Computed values

Task: estimate the DFT-PBEsol result for wurtzite GaN alloyed with Sc at 29.2% of the cation sites (fully relaxed, single Ga34Sc14N48 SQS, single domain) (remark: not checked against measurements).
Answer: piezoelectric constant e33 1.54 C/m², piezoelectric constant e31 -0.52 C/m², piezoelectric constant e15 -0.26 C/m² and piezoelectric constant e31,f of a clamped film -1.26 C/m²

Q: What does DFT (LDA) give for wurtzite AlN alloyed with Yb at 25% of the cation sites (fully relaxed, single Al36Yb12N48 SQS, single domain) (remark: not checked against measurements)?
A: The piezoelectric constant e33 is 2.20 C/m², the piezoelectric constant e31 is -0.78 C/m², the piezoelectric constant e15 is -0.36 C/m² and the piezoelectric constant e31,f of a clamped film is -1.92 C/m².